DFT results

revTPSS predicts that Fe2CoGa (F-43m, No. 216) has an energy of formation of -0.2 eV per atom.